DFT results

## α-Bi2SeO5 (Aem2), +3.6% shear strain between [001] and [100]
DD-RSH-CAM results
theoretical direct band gap: 4.992 eV

## Cs$_2$InCl$_5$ (P4/mmm)
rMGGAC results
theoretical direct band gap: 4.144 eV

## ZrTiSe2H2Br2 (R3m), -1.5% biaxial strain in the (0001) plane
r²SCAN+D3(BJ) results
theoretical direct band gap: 1.545 eV

## Pb$_4$HgS$_5$ (R$\bar{3}$m)
HSE06 hybrid DFT results
theoretical direct band gap: 1.048 eV

## HgCd$_5$S$_4$Te$_2$ (P3m1)
PBEsol0 results
theoretical direct band gap: 1.051 eV

## C$_7$H$_4$I$_2$O (P2$_1$)
HISS results
theoretical direct band gap: 3.560 eV

## NaP3O8 (C2/m)
DSH results
theoretical direct band gap: 9.697 eV

## Ge4SSeTe2 (#42)
HSE06 hybrid DFT results
theoretical direct band gap: 0.412 eV